{"formula": "a-InGaZnO₄", "case": "In atom (bonded to 5 O; to 6 O without the defect; 2.38 Å from the defect) at an O vacancy (charge 0; the missing O was bonded to 1 In, 1 Ga and 2 Zn; nearest metals Ga at 1.7 Å, Zn at 1.8 Å, Zn at 2.3 Å, In at 2.4 Å and Zn at 3.2 Å)", "xc": "r2SCAN", "remark": "not checked against measurements; a learned potential made the glass; with the core hole its sign may differ", "In 1s binding energy shift in the initial-state approximation, relative to the In mean in the pristine film [eV]": -0.10, "change in the atom's initial-state In 1s binding energy on introducing the defect [eV]": -0.04}